DFT results

Calculations on Au2GaAsSe4 (space group I-4) with AM05 yield a calculated bandgap energy of 0.3 eV.
With HSE, we obtain for hexagonal NiSrO3 (space group P6_3/mmc) (under biaxial strain of +2.4% in the (11-20) plane) a calculated bandgap energy of 3.1 eV.
With r²SCAN, we obtain for Mo3WNb3 (space group Fmm2) a calculated bandgap energy of 0.0 eV.
With optB86b-vdW+SOC, we obtain for NiCo3 (space group P6_3/mmc) (pressurized to 8 GPa) a calculated bandgap energy of 0.0 eV.
Calculations on Al2PtIrMg4 (space group P-6m2) (pressurized to 6 GPa) with GGA-PBEsol yield a calculated bandgap energy of 0.0 eV.
With HSE, we obtain for Co4Pt5In (space group P4/mmm) a calculated bandgap energy of 0.0 eV.
Calculations on C3H3IO2 (space group Cmce) (pressurized to 1.5 GPa) with PBEsol0 yield a calculated bandgap energy of 4.1 eV.
With MS0, we obtain for Ag2CdPbSSe3 (space group Amm2) a calculated bandgap energy of 0.0 eV.
Calculations on Al2GaIn3As6 (space group Cm) (under biaxial strain of +2.4% in the (001) plane, other dimensions fixed) with r2SCANh yield a calculated bandgap energy of 1.0 eV.
Calculations on GaInPSb (space group Pmmm) (constrained to the InGaAsSb lattice) with GGA-PBEsol yield a calculated bandgap energy of 0.0 eV.
With r²SCAN, we obtain for NiMnSrSi2 (space group C2) a calculated bandgap energy of 0.0 eV.
Calculations on Cd6Pb2S7Se (space group P3m1) with r²SCAN yield a calculated bandgap energy of 1.4 eV.